{"compound": "chlorine-terminated Si(001)-2×1 surface, in-plane strain −3.0% (positive = tensile)", "system": "reaction H(g) + Cl* → HCl(g) (abstraction by a radical) at a surface Si atom, 2.22 nm² supercell", "method": "transition-state theory on RPBE//r²SCAN+rVV10", "remark": "r2SCAN+rVV10 missed its lab check on barriers", "log10 of the rate of crossing the barrier in s⁻¹ (from the gas at 1 Torr, per free site, 400 °C)": 4.0, "log10 of the rate of crossing the barrier in s⁻¹ (from the gas at 1 Torr, per free site, 600 °C)": 4.5, "log10 of the rate of crossing the barrier in s⁻¹ (from the gas at 1 Torr, per free site, 800 °C)": 4.8, "log10 of the rate of crossing the barrier in s⁻¹ (from the gas at 1 Torr, per free site, 1000 °C)": 5.0}
{"compound": "a-SiO2 (1.4 free OH nm⁻²)", "system": "etch step (*O)3Si(OH) + HCl(g) → (*O)3SiCl + H2O(g) (HCl replacing OH), Si center with Si-O distances of 1.62, 1.64, 1.64 and 1.66 Å before reaction, 1.62 Å bond cleaved, 1.45 nm² simulation cell", "method": "transition-state theory on r²SCAN+rVV10", "remark": "this method missed its lab check on barriers; one patch of a glass that a learned potential made; one site of one small amorphous model; other bonds change too; the surface is metastable, as it has a lower form", "log10 of the rate of crossing the barrier in s⁻¹ (from the gas at 1 Torr, per free site, 25 °C)": -12.1, "log10 of the rate of crossing the barrier in s⁻¹ (from the gas at 1 Torr, per free site, 250 °C)": -6.1, "log10 of the rate of crossing the barrier in s⁻¹ (from the gas at 1 Torr, per free site, 600 °C)": -2.8, "log10 of the rate constant of crossing the barrier in s⁻¹ (from the adsorbed state, 25 °C)": -8.0, "log10 of the rate constant of crossing the barrier in s⁻¹ (from the adsorbed state, 250 °C)": 0.4, "log10 of the rate constant of crossing the barrier in s⁻¹ (from the adsorbed state, 600 °C)": 4.9}